Computed values

Q: What does HISS+SOC give for NiSiTi (P4/nmm, no. 129)?
A: The calculated E_gap is 0.00 eV.

Task: estimate the PBEsol result for O8Sr6Ti (Fm-3m, no. 225) (remark: doubtful).
Answer: mh* (harmonic average over directions) 1.256 m₀